Simulation summary

We ran r2SCAN+U on FeV2O5 [P-1] and found that its theoretical least direct gap is 1.03 eV.
We ran DFT-r2SCAN on Ba3ZrO5 [P4/mmm] and found that its theoretical least direct gap is 3.17 eV.
When YMoO3 [Pnma] is calculated with DFT-HSE06, the theoretical least direct gap is 2.67 eV.
When BiPa2S6 [P-3] is calculated with DFT-HSE06, the theoretical least direct gap is 0.66 eV.